| Crystal | Symmetry | Case | Theory | Remark | Energy of substitution [eV] |
|---|---|---|---|---|---|
| scandium indium gallium nitride Sc4InGaN6 | Pm, No. 6 | O on the N site (ON) (next to 1 In and 5 Sc), 1-in-12 replacement | DFT-LDA | doubtful: it includes the strain energy of another functional's geometry | -2.45 |
| SnSb11 | P3m1 | Bi substituting for Sn, 1 in 4 | PET-OMat-S (machine-learned potential) | - | -0.09 |
| tantalum monophosphide (TaP) | I41md, No. 109 | Sc on the Ta site (ScTa), 1-in-18 replacement | r2SCAN meta-GGA | doubtful | -0.01 |
| Ga4TeSe3 | Pmn21, No. 31 | Br on the Te site (BrTe), 1-in-4 replacement | rVV10 | doubtful | -0.26 |
| IrCoGe4 | P4/mmm | In substituting for Ir, 1 in 4 | HSE06 hybrid DFT | - | 2.39 |
| CaMgCu | P21/c | In substituting for Mg, 1 in 8 | HSE06 hybrid DFT | - | -0.69 |
| CaZrTeO6 | P312, No. 149 | H on the O site (HO), 1-in-18 replacement | r²SCAN+D3(BJ)-ATM | - | 4.43 |
| Nb-Ru-Co compound NbRuCo4 | F-43m, No. 216 | Zr on the Nb site (ZrNb), 1-in-4 replacement | HSE06 hybrid DFT | doubtful: it includes the strain energy of another functional's geometry | -0.55 |
| AgCuHgSnS4 | I-4, No. 82 | Bi on the Sn site (BiSn), 1-in-4 replacement | r²SCAN+D3(BJ)+SOC | doubtful: it includes the strain energy of another functional's geometry | 1.60 |
| ilmenite-type LiNbO3 | R-3 | Ba substituting for Nb, 1 in 8 | SOGGA | doubtful: it includes the strain energy of another functional's geometry | 7.84 |
| chalcopyrite ZnSnN2 | I-42d | Se substituting for N, 1 in 16 | r²SCAN+D3(BJ)-ATM | - | 1.22 |
| hafnium tantalum germanide HfTa2Ge2 | P4/mbm, No. 127 | Sb on the Ge site (SbGe), 1-in-12 replacement | mBEEF | doubtful: it includes the strain energy of another functional's geometry | 1.58 |
| Hf-Ti-Al compound HfTiAl4 | F-43m, No. 216 | Zn on the Al site (ZnAl), 1-in-32 replacement | r2SCAN meta-GGA | - | -0.12 |
| Ga-Bi compound Ga3Bi | P63/mmc, No. 194 | Sb on the Bi site (SbBi), 1-in-6 replacement | DFT (PBEsol) | doubtful | -0.08 |
| lanthanum gold zinc arsenide LaAuZnAs2 | P3m1, No. 156 | Ga on the Zn site (GaZn), 1-in-9 replacement | SevenNet-0 (machine-learned potential) | - | 0.06 |
| lanthanum molybdenum oxide La2MoO5 | I4/m, No. 87 | Nb on the Mo site (NbMo), 1-in-4 replacement | r²SCAN+rVV10 | doubtful | -1.57 |